formula & space group & case & theory & result \\
\hline
SnRh2Mn & Fm-3m, #225 & on the lattice of MnRh2Ge & LAK & computed VBM–CBM gap 0.0 eV \\
Al2SiO5 & Pnnm & -2.25% biaxial strain in the (001) plane & rigid-ion Morse (force field) & E_strained − E_unstrained 8.574 meV per atom; avg. in-plane stress (+ = tension) -5.890 GPa \\